Computed values

crystal; space group; theory; result
MgRh2P2; P3221, trigonal; r2SCAN meta-GGA; "density 5.82 g/cm³; cohesive energy 4.54 eV/atom; states at Fermi level 0.052 per eV per atom"
Ca2Ni5O12; P-1; r²SCAN+U; density 4.40 g/cm³